DFT results

## La2RuMnO6 (Fm-3m)
r2SCAN results
remark: doubtful: it includes the strain energy of another functional's geometry
formation energy: -2.6 eV atom⁻¹

## LiInTe2 (R3m, No. 160)
PBEsol results
formation energy: -0.5 eV atom⁻¹

## W2SSe3 (P21/m)
r2SCAN+rVV10 results
formation energy: -0.7 eV atom⁻¹

## NbNiSi2 (Pmm2, No. 25)
SCAN results
remark: doubtful: it includes the strain energy of another functional's geometry
formation energy: -0.3 eV atom⁻¹

## HgMnTe2 (P-3m1)
PBEsol results
formation energy: -0.1 eV atom⁻¹

## YGaO3 (P6_3/mmc, No. 194)
PBEsol results
formation energy: -2.8 eV atom⁻¹

## ZnSnN2 (P3m1, No. 156)
PBEsol results
formation energy: 0.0 eV atom⁻¹

## ordered Ge1.5Si1.5N4 (Cc, No. 9)
LDA results
remark: doubtful: it includes the strain energy of another functional's geometry
formation energy: -0.9 eV atom⁻¹

## ZrHfSiGe (Pmmm, No. 47)
PBEsol results
formation energy: -0.6 eV atom⁻¹

## Ag4HfS4 (I-42m, No. 121)
PET-OMAD-S (machine-learned potential) results
formation energy: -0.5 eV atom⁻¹

## Cu2CdSnO4 (P312, No. 149)
r2SCAN results
formation energy: -1.1 eV atom⁻¹

## w-BAs
PBE results
formation energy: 0.0 eV atom⁻¹